| Formula | Case | Method | Remark | Impurity segregation energy at the preferred site with respect to an interstitial position in bulk Rh (negative = exothermic) [eV] |
|---|---|---|---|---|
| nitrogen impurity at the CSL Σ5 (310)[001] symmetric tilt boundary in fcc rhodium | Γ = 1/0.91 atoms/nm² | GGA-PBEsol | the same calculation in r2SCAN missed its lab check | -1.31 |